| formula | case | method | CBM depth below vacuum [eV] |
|---|---|---|---|
| InS (indium monosulfide) | 2D slab, on the lattice of InSe | HSE06@PBE | 4.95 |